Calculations on PtNi2Al3 in P4/mmm with DFT (LDA) yield a lowest optical phonon at the zone centre (negative if imaginary) of 92.84 cm⁻¹. With DFT (r2SCAN), we obtain for ZrPdAg in P4/nmm a phonon-limited resistivity at 300 K of 22.6 μΩ cm.